| Crystal | Space group | Theory | Result |
|---|---|---|---|
| CrPaSi<sub>2</sub>O<sub>8</sub> | #119 | r2SCAN+U | net spin moment 0.0 μB/atom |
| Fe<sub>6</sub>RhPt<sub>5</sub> | #71 | r2SCAN | J<sub>s</sub> 1.54 T; spin polarization P at the Fermi energy -61 % |